Bi$_2$Ni in C2/m, (100) surface plane, Bi termination above Bi and Ni by r²SCAN → work function 3.99 eV
K6Co2O5 in P42/mnm, (111) surface, ending in K over K and 2 K, from the bulk band edges by HSE06 → ionization energy 2.51 eV
AlGd$_3$O$_6$ in Cmc2$_1$, (110) surface plane, O termination above Gd, O and Al by r²SCAN → moment within spheres of topmost atoms (Gd) 6.77 μB
Tb2SiCl2 in P-3m1 by r2SCAN+rVV10 with HSE06 band edges → p type limit above valence band 0.30 eV, n type limit below conduction band -1.46 eV
MgCdO2 in R3m, Cl on O's site, site 3a at 0 0 0.37 by HSE06 → transition level above valence band (+1/0) 2.11 eV, transition level below conduction band (+1/0) 0.06 eV
Ti$_x$Zn$_{1-x}$NiSb (x = 0.25) in F$\bar{4}$3m, statistically disordered mixed crystal by r²SCAN → volume 17.1 Å³/atom
AlLiTe$_2$ in I$\bar{4}$2d, Ni dopant on a Li site by r2SCAN+rVV10 with HSE06 band edges (remark: further charges may be stable) → emission width at 300 K (electron capture at charge +1) 0.26 eV
Al$_2$CaBa$_2$As$_4$ in C2/m, antisite Ca on the Ba sublattice, at the chemical potential limit most favorable to the defect by r2SCAN+rVV10 with HSE06 band edges → formation energy with Fermi level in mid gap 0.39 eV
antifluorite PtK$_2$Cl$_6$, Ba dopant on a K site by r2SCAN+rVV10 with HSE06 band edges (remark: further charges may be stable) → transition level above valence band (+1/0) 2.15 eV, transition level below conduction band (+1/0) 0.91 eV
Sr$_2$CuP$_2$O$_8$ in C2/m, (310) surface plane, 2 O termination above O by r²SCAN → surface energy 0.62 J/m2
PrMnB4 in Pbam, (110) surface, ending in PrB over B by r²SCAN → tensile surface stress averaged over directions 2.4 N/m
AlPrGe in I4$_1$md, (112) surface plane, Al termination above Pr and, on the other side, Ge termination above Pr by r²SCAN → mean surface energy 0.98 J/m², mean tensile surface stress averaged over directions 1.0 N/m